## clinopyroxene calcium magnesium metasilicate, (001) biaxial strain, ε_∥ = +2%, ε_⊥ = 0
PET-OMat-S (machine-learned potential) results
strain energy E_s: 6.151 meV/atom
average in-plane stress (tensile positive): 4.056 GPa

## V2FeSi in Fm-3m, #225
GGA-PBE results
remark: not the ground state
magnetic moment: 0.3 Bohr magnetons per atom

## Na4SnS4 in P-421c
LDA results
volume per atom: 22 A^3/atom

## MgZn2O3 in C2/m, #12
GGA-PBEsol results
remark: doubtful
hole effective mass (harmonic mean over directions): 1.628 m_0

## ordered Ta0.5Nb0.5C in R-3m, #166, uniaxial strain ∥ [0001]: +1.5%
GGA-PBEsol results
average lateral strain: -0.398 %

## Pb2ZrRuO6 in R3m, #160
GGA-PBE results
density: 8.520 g/cm³
mean nearest-neighbour distance: 2.126 Å
unit-cell parameter a: 5.764 Å
lattice constant c: 14.28 Å
average of the 6 shortest interatomic distances from the Ru site: 1.996 Å

## Ti2NTe in Pmm2, #25, keeping the Hf2NTe lattice
LDA results
electronic density of states near the Fermi level (within about 0.2 eV): 1.048 states/eV per atom
largest atomic spin magnetic moment: 0.000 μ_B

## antimony triiodide, nanosheet
GGA-PBEsol results
remark: without LO-TO splitting
highest phonon wavenumber at q = 0 (without LO–TO splitting): 181 cm-1

## Ta5WN6 in Cm, #8
GGA-PBEsol results
volume per atom: 11 A^3/atom

## L12 MgAg3, biaxial ε_∥ = +1%, (001) plane
EAM (force field) results
remark: without LO-TO splitting
highest phonon wavenumber at q = 0 (without LO–TO splitting): 277 cm-1

## BaTaTe3 in P63/mmc
PET-OMAD-S (machine-learned potential) results
lowest optical-branch frequency at the BZ center (negative for an imaginary mode): -26.90 cm-1

## In6Te2Se3S in Cm, #8
LDA results
remark: doubtful: it includes the strain energy of another functional's geometry
E_f: -0.4 eV per atom

## W2Mo2S5Se3 in Cm, #8, +6.75% [001]/[010] shear strain
GFN1-xTB (tight binding) results
hole effective mass (harmonic mean over directions): 1.028 m_0
strain energy E_s: 17.39 meV/atom
τ: 4.581 GPa

## InCr2FeO4I4, nanosheet
GGA-PBE results
remark: not the ground state
magnetic moment: 0.9 Bohr magnetons per atom

## filled skutterudite LaRu4P12, uniaxial strain ∥ [001]: -1%
PET-MAD-S 1.6 (machine-learned potential) results
volume per atom: 15 A^3/atom

## 4H-zinc sulfide in P6_3mc, #186, biaxial ε_∥ = +0.8%, (10-10) plane
PET-OMat-S+D3(BJ) (machine-learned potential) results
strain energy E_s: 0.997 meV/atom
average in-plane stress (tensile positive): 1.044 GPa